Computed values

crystal	symmetry	functional	remark	ΔE_mix vs. Fm-3m ScAs and Fm-3m ScP [meV/atom]
Sc4As3P	Pm-3m	r²SCAN	doubtful: it includes the strain energy of another functional's geometry	8.004